Computed values

We ran DFT (r2SCAN) on the (111) surface of Sr4Ga11Ge12 (Pm-3n) and found that its surface formation energy is 0.7 J/m^2. When TcNi (Pmma) is calculated with DFT (r2SCAN), the cell volume per atom is 12 Å^3/atom.